Computed values

- thermal atomic layer deposition of TiSi on the silicon-terminated TiSi(210) surface (lattice parameters b < c < a) using TiBr4 followed by Si2H6, doses: 10 Pa for 2 s then 100 Pa for 10 s, with 5 s purges: a mean-field microkinetic model on optB88-vdW//rev-vdW-DF2 (worse than guessing on published processes) (remark: this model missed its lab check; no growth of TiSi; that may be false, as this functional puts deposition too far uphill) net Si loading per cycle at T = 400 °C 0.0053 atoms/nm², net Ti loading per cycle at T = 400 °C 0.00 atoms/nm²
- thermal ALD of TiSi2 on Si-terminated C54-TiSi2(111) from Ti(CH3)Cl3, then SiHCl3, then H2, doses: 10 Pa for 2 s then 100 Pa for 10 s then 100 Pa for 10 s, with 5 s purges: a mean-field microkinetic model on optB88-vdW//rev-vdW-DF2 (worse than guessing on published processes) (remark: this model missed its lab check; the model has no sink for the precursor's carbon, so any that stays limits growth; saturation is unsure, as dense layers rebuild the surface; no growth of TiSi2, with solid TiC favoured; that may be false, as this functional puts deposition too far uphill; not yet steady) net Si loading per cycle at T = 100 °C 0.00 atoms/nm², net Ti loading per cycle at T = 100 °C 0.00 atoms/nm²
- TaSi2 film grown by thermal ALD from sequential TaCl5 and SiH3CH3 exposures, in that order, on Si-terminated TaSi2(10-12), doses: 10 Pa for 2 s then 100 Pa for 10 s, with 5 s purges: a mean-field microkinetic model on r2SCAN+rVV10//rev-vdW-DF2 (worse than guessing on published processes) (remark: this model missed its lab check; some by-products' volatility is assumed; saturation is unsure, as dense layers rebuild the surface; no growth of TaSi2, with solid TaC favoured; that may be false, as this functional puts deposition too far uphill) net Si loading per cycle at T = 100 °C 0.00 atoms/nm², net Ta loading per cycle at T = 100 °C 0.00 atoms/nm²
- WOCl4/SiHCl3/H2 thermal ALD of WSi2 (dosed in that order) on Si-terminated t-WSi2(112) (t = tetragonal), doses: 10 Pa for 2 s then 100 Pa for 10 s then 100 Pa for 10 s, with 5 s purges: a mean-field microkinetic model on rev-vdW-DF2 (worse than guessing on published processes) (remark: this model missed its lab check; some by-products' volatility is assumed; saturation is unsure, as dense layers rebuild the surface; no growth of WSi2, with solid SiO2 favoured; that may be false, as this functional puts deposition too far uphill) net Si loading per cycle at T = 100 °C 0.00 atoms/nm², net W loading per cycle at T = 100 °C 0.00 atoms/nm²